First-principles data

intermediate complex in the ligand exchange WOF4 + Al(C2H5)3 → WO(C2H5)F3 + Al(C2H5)2F in the gas phase, singlet, with both the reactant and the product bonds | ωB97X-V | Al–F distance (bond formed in the reaction) 1.88 Å | Mayer bond order of the new Al–F bond made by the reaction 0.45